Calculated properties

Compound	Space group	System	Theory	Remark	Result
bare InP(110)	-	reacted SiH2I2 (split into H2ISi (on In and P) and I (on In)), coverage 0.68 per nm²	r2SCAN on r2SCAN+rVV10 geometries	other products may be lower	E_vac(with adsorbate) − E_vac(without adsorbate) 0.12 eV
interstitial H near the interface of orthorhombic Hf0.5Zr0.5O2(100) on amorphous Al2O3	-	3.6 Å into the amorphous Al2O3 from interface 1, bonded to 1 O at charge +1, bonded to 2 Al at charge -1	r2SCAN	one site in one model; shallow levels aren't counted; includes a wider rearrangement of the stack	most stable charge state for EF at the valence band maximum of orthorhombic Hf0.5Zr0.5O2 1 e; q_stable at EF = E_CBM of orthorhombic Hf0.5Zr0.5O2 -1 e
zinc-blende BN	-	C–C complex (C_B–C_B), charge -1, spin 1/2, about C1 symmetry, nucleus: C with 2 N at 1.43 to 1.44 Å and 1 C at 1.45 Å, part of the defect and with the most spin	r2SCAN on HSE06 geometries	this charge is never the stable one	site spin magnetisation (Voronoi-cell integration) 0.512 electrons
a single Al adatom at an A step (with a square microfacet), with Sb in every second site of its edge, of Al(111)	-	-	transition-state theory on r2SCAN+rVV10	this method missed its lab check on barriers; the adatom is metastable, as it's lower once it enters or rearranges the surface; the added element's arrangement is assumed; only a scale, as the barrier is under 3 kT	terrace hopping rate per path at 25 °C 5.7e+11 s⁻¹; terrace hopping rate per path at 100 °C 8.2e+11 s⁻¹; terrace hopping rate per path at 250 °C 1.2e+12 s⁻¹; terrace hopping rate per path at 400 °C 1.6e+12 s⁻¹
reaction Rh(cod)(Cp)* + H* → Rh(cod)* + CpH* on Rh(211) precovered with 11.2 H per nm²	-	1.78 nm² cell, cod: 1,5-cyclooctadiene	rev-vdW-DF2	the barrier may be too high, as the path starts above the reactants' lowest state; the barrier may be too low, as DFT didn't follow the whole path; DFT didn't follow the whole path	length of the breaking Rh-C bond in the transition state 2.15 Å; C–H distance in the transition state, forming bond 1.46 Å; absolute value of the transition-state imaginary frequency, frozen slab 836 cm-1; net Bader charge of the adsorbate at the transition state -0.02 e; zero-point energy contribution to the forward activation barrier -0.12 eV
a-In-Zn-O (cation ratio In:Zn = 2:1)	-	In atom (bonded to 4 O; 3.10 Å from the defect) at interstitial H (charge -1; as H on metal; nearest metals Zn at 1.7 Å, In at 2.0 Å, Zn at 2.5 Å, In at 3.1 Å and In at 3.3 Å)	r2SCAN	such values missed their lab check, which had only other elements; a learned potential made the glass; usually not the lowest form at this charge; includes a lasting rearrangement of the glass	C_Q (e²qQ/h) of ¹¹⁵In 235 MHz; electric field gradient asymmetry parameter 0.85
hydroxylated monoclinic ZrO2(-111), with 4.5 bridging OH per nm²	-	surface O atom (bonded to Zr, and to Zr of the adsorbate; accepting an H bond from O; 0.4 Å above the adsorbate-free surface's top heavy atom) beside the adsorbed product of the step O-Zr(NMe2)3* → O-Zr(NMe2)(NMeCH2)* + HNMe2 (earlier: Zr(NMe2)4 binds at O-H and loses NMe2 as HNMe2), coverage 0.75 per nm²	r2SCAN ΔSCF on r2SCAN+rVV10 geometries	its lab check passed, but had no case like this; the product may have lower forms	BE(O 1s) relative to E_vac of the surface prior to adsorption (single-line experimental calibration) 534.38 eV; O 1s core-level shift with respect to the substrate line -0.28 eV; initial-state component of the O 1s binding energy shift with respect to the substrate line -0.26 eV; final-state term of ΔEB(O 1s) relative to the substrate peak -0.02 eV
wurtzite GaN with 8.33% Be and 8.33% Hf on the cation sublattice	-	stress-free, one quasi-random Ga40Be4Hf4N48 cell, uniform polarization reversal through the layered hexagonal structure	r2SCAN	not checked against measurements	polarisation switching barrier 370.4 meV per formula unit; energy of the switched state relative to the initial state, with the dopant sites unchanged -5.1 meV per formula unit; spontaneous polarisation along c, taken as half the switched charge 129.6 μC cm⁻²
a-In-Ga-O (cation ratio In:Ga = 1:2)	-	Ga atom (bonded to 4 O; 2.43 Å from the defect) at interstitial H (charge -1; as a hydroxyl; nearest metals Ga at 2.4 Å, Ga at 2.5 Å, Ga at 2.7 Å, Ga at 2.8 Å and In at 3.2 Å)	LAK on r2SCAN geometries	such values missed their lab check; a learned potential made the glass; it may ionize in a larger cell; metals trap two of the electrons, and in HSE06 such forms are almost never as stable as charge +1	⁷¹Ga C_Q 19.6 MHz
beta-Ga2O3	C2/m, #12	Be-for-Ga substitution, tetrahedral Ga site, charge +1, no free-carrier scattering, 1e20 defects/cm³, 300 K, relaxation-time approximation	HSE06 (partly with r2SCAN force constants) + T-matrix and Boltzmann transport	the same calculation in r2SCAN missed its lab check on dopants that give free carriers; the defect's scattering is probably a little low	frequency below which phonons contribute 50% of κL 2.0 THz; MFP below which phonons contribute 50% of the lattice thermal conductivity 72 nm
α-cristobalite SiO2(101) surface with 4.9 single silanol groups per nm²	-	loss peak (mostly the O-H stretch of OH bonded to Hf; the higher in wavenumber of 2 such) in the infrared difference spectrum (after less before, reacting groups only, field normal to the surface, 20 cm-1 line width) of the step Hf-O-H* + Hf(NMe2)4 → Hf-O-Hf(NMe2)3* + HNMe2 (earlier: HfCl4 binds at O-H and loses Cl as HCl, then H2O replaces the grafted group's Cl with OH, releasing HCl (three times)), 1.6 nm² cell	r2SCAN+rVV10	not checked against measurements; the product may have lower forms	integrated IR intensity of a single line as high as the loss peak, per cell 100 km/mol
Ge(111) surface with each topmost Ge atom bonded to one H atom	-	etch step (*Ge)GeH2Cl + HF(g) → *GeH + GeH2ClF(g) (HF breaking the last Ge-Ge back bond), 1.25 nm² cell	rev-vdW-DF2//r2SCAN+rVV10	r2SCAN+rVV10 missed its lab check on barriers	barrier height ΔE‡ above the adsorbed pre-reaction complex 1.81 eV; barrier height relative to the separated reactants 1.52 eV; backward barrier from the surface-bound products 1.53 eV
AlAs:Zn (F-43m, [Zn] = 1.4×10²¹ cm⁻³, 6.25% of the Al sublattice)	-	periodic array of neutral dopants, at the undoped r2SCAN lattice, no spin-orbit coupling	r2SCAN	not checked against measurements	Fermi energy measured down from the top of the valence band in the dopant-free host with as many holes and a uniform neutralizing background 0.227 eV
intermetallic ScAl	Pm-3m, #221	vacancy-assisted Re migration, on Al's site, paired with a vacancy of Al	optB86b-vdW on r2SCAN geometries	not checked against measurements; activation energies built on it missed their lab check	activation energy for migration in three dimensions 2.90 eV; highest saddle-point energy for solute jumps, relative to the most stable solute–vacancy pair 2.77 eV
Si2N2O	Cmc21	Cu on Si's site, net spin 2 μB at charge -1 and 1 μB at charge -2	HSE06	such energies were too low in their lab check	vertical luminescence energy for conduction-band electron capture, initial defect charge -1 3.30 eV; optical ionization energy (vertical) for electron detrapping from charge -2 4.70 eV; vertical emission energy for radiative capture of a hole by the defect in charge state -2 1.90 eV; E_opt (vertical), hole photoionization to the valence band from charge -1 3.30 eV
gaseous SrCp	-	name: (cyclopentadienyl)strontium	binary-encounter-Bethe (BEB) theory on G0W0 levels//ωB97X-D3(BJ)	not checked against measurements	rate coefficient for ionization by electron impact (Maxwell–Boltzmann distribution, k_BT_e = 2 eV) 5.4e-15 m³/s; rate coefficient for ionization by electron impact (Maxwell–Boltzmann distribution, k_BT_e = 3 eV) 1.9e-14 m³/s; rate coefficient for ionization by electron impact (Maxwell–Boltzmann distribution, k_BT_e = 5 eV) 6e-14 m³/s; rate coefficient for ionization by electron impact (Maxwell–Boltzmann distribution, k_BT_e = 10 eV) 1.9e-13 m³/s